Relaxed structures from a DFT study of Pt on In's site in In3AlAs4 (P-43m)

They can include metastable forms and reference structures, such as a clean host or a free molecule. Learned potentials proposed many of the starting structures, and made any amorphous part.

A periodic cell (Al6As24In17Pt, charge +1, net moment 2 μB), relaxed in DD-RSH-CAM:
48
Lattice="-5.9727 -5.9727 5.9727 -5.9727 5.9727 5.9727 -5.9727 0 -11.9455" pbc="T T T"
In -8.867 0.036 -8.99
As -7.232 1.503 -7.462
In -9.03 -2.973 -5.965
Al -11.872 0.032 -6.002
In -8.884 2.999 -5.983
Al -5.948 -0.016 -5.938
As -10.477 1.454 -4.556
As -10.685 -4.464 -4.474
As -13.174 -1.49 -4.485
As -7.443 -1.433 -4.545
As -4.563 1.442 -4.511
Pt -11.95 -2.982 -2.984
In -5.989 -2.991 -2.991
In -14.868 -0.036 -2.992
In -9.016 -0.038 -2.981
In -2.984 0 -2.988
In -11.942 2.991 -2.986
In -5.992 2.991 -2.94
As -10.719 -1.494 -1.488
As -16.445 -1.429 -1.424
As -4.549 -1.431 -1.441
As -7.436 1.393 -1.423
As -13.409 1.458 -1.415
As -10.522 4.523 -1.398
In -9.023 -2.998 -0.028
Al -12.019 0.031 0.03
Al -5.966 -0.002 -0.002
In -8.947 2.971 0.022
As -7.426 -1.437 1.393
As -10.519 1.413 1.433
As -4.516 1.431 1.428
As -7.392 4.537 1.442
As -13.402 -1.393 1.487
In -5.944 -2.984 2.937
In -15.018 0.037 3.018
In -8.956 -0.018 2.986
In -5.947 2.983 2.99
As -7.376 -4.531 4.51
As -4.515 -1.392 4.49
As -13.395 1.433 4.545
As -7.391 1.414 4.538
As -10.49 -1.433 4.579
In -8.967 2.97 5.945
Al -5.994 5.959 5.942
In -8.89 -2.998 5.995
Al -11.951 -0.003 5.979
As -10.476 1.393 7.392
As -7.392 4.52 7.371

A periodic cell (Al6As24In17Pt, charge -1, net moment 2 μB), relaxed in DD-RSH-CAM:
48
Lattice="-5.9727 -5.9727 5.9727 -5.9727 5.9727 5.9727 -5.9727 0 -11.9455" pbc="T T T"
In -8.867 0.068 -8.945
As -7.235 1.587 -7.54
As -10.478 -1.39 -7.426
As -10.48 4.508 -7.428
In -9.02 -3.018 -5.962
Al -6.014 0.048 -6.004
In -8.887 2.949 -6.013
Al -11.93 -0.05 -5.928
As -10.668 -4.523 -4.569
As -7.457 -1.403 -4.562
As -10.491 1.431 -4.556
As -4.566 1.433 -4.539
As -13.191 -1.588 -4.419
Pt -11.718 -2.989 -2.982
In -6.019 -2.951 -2.982
In -14.84 -0.082 -3.019
In -2.997 0.003 -2.997
In -11.942 2.98 -2.996
In -5.993 2.993 -2.969
In -9.05 -0.062 -2.937
As -10.69 -1.441 -1.399
As -4.552 -1.426 -1.421
As -13.388 1.438 -1.425
As -7.431 1.406 -1.433
As -10.539 4.558 -1.42
In -9.027 -2.945 -0.023
Al -5.979 0.008 0.008
In -8.97 2.99 -0.006
Al -11.973 0.044 0.055
As -7.408 -1.434 1.426
As -4.515 1.421 1.414
As -7.399 4.534 1.433
As -13.405 -1.408 1.461
As -10.524 1.464 1.471
In -15.027 0.054 2.945
In -5.941 -2.979 2.98
In -8.962 -0.002 2.999
In -5.955 2.954 2.983
As -7.397 -4.544 4.519
As -13.425 1.442 4.54
As -10.506 -1.439 4.573
As -7.387 1.399 4.57
Al -5.962 5.933 5.912
In -8.884 -2.963 6.018
Al -11.961 0.013 5.965
In -8.966 2.969 5.976
As -10.491 1.389 7.417
As -7.398 4.54 7.382

A periodic cell (Al6As24In17Pt, net moment 3 μB), relaxed in DD-RSH-CAM:
48
Lattice="-5.9727 -5.9727 5.9727 -5.9727 5.9727 5.9727 -5.9727 0 -11.9455" pbc="T T T"
In -8.922 0.026 -8.956
As -7.307 1.523 -7.496
As -10.501 -1.416 -7.41
In -8.986 -2.993 -5.953
Al -5.958 0.029 -5.998
In -8.926 2.978 -5.994
Al -11.958 -5.943 -5.945
Al -11.924 -0.022 -5.946
As -7.405 -1.411 -4.571
As -13.274 -1.523 -4.455
As -10.497 1.432 -4.547
As -4.543 1.442 -4.537
As -10.612 -4.444 -4.445
Pt -11.946 -2.979 -2.984
In -14.901 -0.033 -2.988
In -8.982 -0.034 -2.986
In -2.986 0 -2.987
In -11.941 2.987 -2.986
In -5.98 2.992 -2.976
As -10.615 -1.521 -1.519
As -16.481 -1.408 -1.4
As -4.546 -1.434 -1.437
As -13.387 1.436 -1.425
As -7.416 1.412 -1.436
As -10.509 4.542 -1.425
In -8.983 -2.986 -0.033
Al -11.963 -0.021 -0.026
Al -5.972 0.002 0.001
In -8.952 2.979 0.004
As -13.388 -1.414 1.439
As -7.413 -1.435 1.412
As -10.515 1.407 1.412
As -4.541 1.432 1.439
As -7.395 4.537 1.44
In -5.96 -2.983 2.974
In -14.965 0.029 2.984
In -8.956 -0.006 2.986
In -11.95 2.987 2.96
In -5.962 2.989 3.013
As -7.398 -4.532 4.536
As -13.371 1.432 4.535
As -10.503 -1.432 4.561
As -7.395 1.406 4.561
In -8.931 -2.986 6.001
Al -11.945 0.002 5.976
In -8.961 2.979 5.966
As -10.496 1.412 7.407
As -7.404 4.539 7.4

A periodic cell (Al6As24In17Pt, net moment 1 μB), relaxed in DD-RSH-CAM:
48
Lattice="-5.9727 -5.9727 5.9727 -5.9727 5.9727 5.9727 -5.9727 0 -11.9455" pbc="T T T"
In -8.83 0.056 -8.959
As -7.177 1.429 -7.373
In -8.863 2.968 -5.994
In -9.083 -3.006 -5.947
Al -5.974 -0.085 -5.877
As -13.107 -1.424 -4.592
As -10.489 1.452 -4.575
As -7.479 -1.485 -4.514
As -4.575 1.422 -4.504
As -10.755 -4.421 -4.44
Pt -12.177 -2.992 -2.998
In -14.825 -0.071 -3.043
In -9.09 -0.089 -2.971
In -2.983 -0.007 -2.984
In -11.954 2.974 -2.988
In -6.019 2.985 -2.951
As -10.795 -1.56 -1.533
As -16.418 -1.423 -1.432
As -4.558 -1.449 -1.448
As -13.436 1.448 -1.419
As -7.455 1.36 -1.445
As -10.535 4.512 -1.396
In -9.082 -2.992 -0.056
Al -12.031 -0.008 -0.006
Al -5.963 -0.003 -0.009
In -8.951 2.951 0.004
As -7.439 -1.452 1.367
As -10.544 1.393 1.406
As -4.487 1.433 1.414
As -7.4 4.536 1.419
As -13.433 -1.384 1.485
In -5.951 -2.986 2.923
In -8.966 -0.022 2.961
In -15.073 0.063 2.997
In -11.983 2.944 2.991
In -5.923 3.006 2.962
As -7.372 -4.539 4.506
As -4.51 -1.393 4.461
As -7.405 1.457 4.477
As -10.498 -1.445 4.562
As -13.427 1.413 4.554
Al -5.908 0.082 5.861
In -8.86 -2.964 5.996
Al -11.955 -0.009 5.959
In -8.965 2.972 5.953
As -10.48 1.377 7.385
As -7.384 4.529 7.365
Al -11.939 0.003 11.922
